Simulation summary

r2SCAN+SOC run on molybdenum mononitride (P6_3/mmc, #194), ε_biax = -1.5% in the (11-20) plane, all other strains zero finished: DOS near EF (about ±0.2 eV) = 0.344 states/eV per atom
TM run on Sn2NbS5Se (P3m1, #156), uniaxial [11-20] strain of -0.75% finished: DOS near EF (about ±0.2 eV) = 0.268 states/eV per atom
HSE06 hybrid DFT run on ReUB3 (P6_3/mmc, #194), +1.2% isotropic strain within the (0001) plane finished: DOS near EF (about ±0.2 eV) = 0.289 states/eV per atom, energy relative to the unstrained structure = 6.858 meV atom⁻¹, half-trace of the in-plane stress tensor (compression negative) = 7.792 GPa
OFR2 run on Ru2B3 (P6_3/mmc, #194), -1% isotropic strain within the (11-20) plane finished: DOS near EF (about ±0.2 eV) = 0.195 states/eV per atom, energy relative to the unstrained structure = 4.139 meV atom⁻¹, half-trace of the in-plane stress tensor (compression negative) = -6.891 GPa